compound & symmetry & case & theory & result \\
\hline
WTi₄C₅ & R-3m, No. 166 & point defect Ag_Ti (site 2 of 2), 25% Ag & r²SCAN & electronic DOS in a window of about ±0.4 eV centered on the Fermi energy 0.425 states/eV per atom \\
Hf₄WC₅ & R-3m, No. 166 & neutral point defect V_C (site 2 of 3), 30-atom cell & GGA-PBE & electronic DOS in a window of about ±0.4 eV centered on the Fermi energy 0.253 states/eV per atom \\
TaWSe4 & P-3m1 & Cl substituting for Se (site 4 of 4), 1 in 24 & rev-vdW-DF2 & electronic DOS in a window of about ±0.4 eV centered on the Fermi energy 0.351 states/eV per atom \\
Hf₃TiCN₃ & R3m, No. 160 & - & LAK & electronic DOS in a window of about ±0.4 eV centered on the Fermi energy 0.290 states/eV per atom \\
δ3-molybdenum mononitride & - & neutral point defect V_N (site 2 of 2), 32-atom cell & GGA-PBEsol & electronic DOS in a window of about ±0.4 eV centered on the Fermi energy 0.428 states/eV per atom \\
ordered Hf₀.₅Zr₀.₅C & P4/mmm, No. 123 & neutral point defect V_C (next to 4 Hf and 2 Zr), 32-atom cell & revPBE & electronic DOS in a window of about ±0.4 eV centered on the Fermi energy 0.204 states/eV per atom \\
diniobium carbide & P-3m1, No. 164 & under -1% of biaxial strain in the (0001) plane & revPBE & electronic DOS in a window of about ±0.4 eV centered on the Fermi energy 0.479 states/eV per atom \\
ZrVSe₄ & Pc, No. 7 & - & AM05 & electronic DOS in a window of about ±0.4 eV centered on the Fermi energy 0.376 states/eV per atom; electron spin polarization in an energy window around E_F 74.16 %; maximum site-projected spin moment 1.376 μB \\